First-principles data

crystal  case  method  remark  result
intergranular diffusion of Cu along the Σ5 (001) twist grain boundary of fcc Ir  -  RPBE  the same calculation in r2SCAN missed its lab check  migration barrier of the pair of substitutional Cu and a vacancy on Ir sites (along [310]) 1.06 eV; migration barrier of the pair of substitutional Cu and a vacancy on Ir sites (along [-130]) 1.08 eV; migration barrier of the Cu interstitial or interstitialcy (along [310]) 1.10 eV; migration barrier of the Cu interstitial or interstitialcy (along [-130]) 1.10 eV
Ru(0001) slab with an ordered (2×2) overlayer of O adatoms in threefold hcp positions (¼ monolayer)  N atom (bonded to 2 C and Hf, and to Ru of the surface) of intact adsorbed HfCp(NMe2)3, coverage 0.99 per nm²  r²SCAN ΔSCF on r²SCAN+rVV10 geometries  not checked against measurements  core-level N 1s binding-energy shift (relative to N bonded to 2 C and Hf in gaseous HfCp(NMe2)3, a mean over 3 such atoms, after adding the adsorbate-free surface's work function) 0.35 eV; initial-state part of the N 1s shift (relative to N bonded to 2 C and Hf in gaseous HfCp(NMe2)3, a mean over 3 such atoms, after adding the adsorbate-free surface's work function) 2.73 eV; final-state (screening) part of the N 1s shift (relative to N bonded to 2 C and Hf in gaseous HfCp(NMe2)3, a mean over 3 such atoms, after adding the adsorbate-free surface's work function) -2.38 eV